Calculated properties

TaWS₂Se₂ (space group Cm, no. 8), free-standing 2D crystal, layer count 1 / rVV10 / cleavage energy 0.50 J m-2
SnCl₂ (space group C2/m, no. 12), free-standing 2D crystal, layer count 1 / LDA / cleavage energy 0.38 J m-2
SnB2O3F2 (space group P31m), sheet, 3 layers / rVV10 / cleavage energy 2.71 J m-2
CaSn₂O₃ (space group Pnma, no. 62), free-standing 2D crystal, layer count 1 / r²SCAN+D3(BJ) / cleavage energy 0.39 J m-2
HfSn₄SSe₉ (space group Cm, no. 8), free-standing 2D crystal, layer count 1 / PET-MAD-S 1.6+D3(BJ) (machine-learned potential) / cleavage energy 0.30 J m-2
TaTe4I (space group P-1), sheet, 1 layer / rVV10 / cleavage energy 0.38 J m-2
Pt₃PdSe₈ (space group R3̄m, no. 166), free-standing 2D crystal, layer count 1 / rVV10 / cleavage energy 0.43 J m-2
C₂N₂H₅Cl (space group Cmc2₁, no. 36), free-standing 2D crystal, layer count 1 / rVV10 / cleavage energy 0.27 J m-2
TeAsI (space group P2₁/m, no. 11), free-standing 2D crystal, 4L / rVV10 / cleavage energy 0.36 J m-2
At (space group Cmce), sheet, 4 layers / HSE06+D3 / cleavage energy 0.16 J m-2
AlGeTe₃ (space group P3̄1m, no. 162), free-standing 2D crystal, 2L / rVV10 / cleavage energy 0.34 J m-2
WMo₂Se₃Te₃ (space group Cm, no. 8), free-standing 2D crystal, layer count 1 / PET-OMat-S+D3(BJ) (machine-learned potential) / cleavage energy 0.57 J m-2
SbP (space group P1̄, no. 2), free-standing 2D crystal, 2L / r²SCAN+D3(BJ) / cleavage energy 0.43 J m-2
Hf2Zr2VSe10 (space group C2/m), sheet, 2 layers / rVV10 / cleavage energy 0.44 J m-2
Bi3SbS2Te4 (space group Pm), sheet, 1 layer / r²SCAN+D3(BJ) / cleavage energy 0.32 J m-2
MgTe (space group R-3m), sheet, 2 layers / HSE06+D3 / cleavage energy 0.17 J m-2